{"formula": "tetragonal (P42/nmc) ZrO2 with S on 1.56% of the anion sites", "case": "stress-free, Zr32O63S cell", "xc": "r2SCAN+rVV10", "remark": "not checked against measurements; the tetragonal cell is distorted, and is tetragonal only on average", "VRH bulk modulus [GPa]": 170, "polycrystalline shear modulus in the Hill approximation [GPa]": 59}